{"formula": "Zn3InGa2", "sg": "C2/m", "xc": "r2SCAN", "formation enthalpy [eV/atom]": 0.10}
{"formula": "FrRbO₂", "sg": "C2/c, No. 15", "xc": "r2SCAN+rVV10", "formation enthalpy [eV/atom]": -1.13}
{"formula": "RhPd14Sb", "sg": "Amm2", "xc": "r2SCAN", "formation enthalpy [eV/atom]": -0.08}
{"formula": "Ti2Zn2In", "sg": "Cmmm", "xc": "r2SCAN", "formation enthalpy [eV/atom]": -0.24}
{"formula": "YGeSe", "sg": "I4/mmm, No. 139", "xc": "r2SCAN", "formation enthalpy [eV/atom]": -1.35}
{"formula": "bismuth nickel oxide (BiNiO₃)", "sg": "R3, No. 146", "xc": "r2SCAN+U", "formation enthalpy [eV/atom]": -1.14}
{"formula": "LaPdAl₃", "sg": "Pnma, No. 62", "xc": "r2SCAN", "formation enthalpy [eV/atom]": -0.70}
{"formula": "Y₄SnBiSe₂", "sg": "P2/m, No. 10", "xc": "r2SCAN+rVV10", "formation enthalpy [eV/atom]": -1.53}